Computed values

formula, symmetry, theory, remark, WMo3Se8–WHf3Se8 mixing energy (Pmm2 endmembers as reference) [meV per atom]
tungsten hafnium molybdenum selenide WHfMo2Se8, Pmm2, DFT-LDA, doubtful: it includes the strain energy of another functional's geometry, 37.19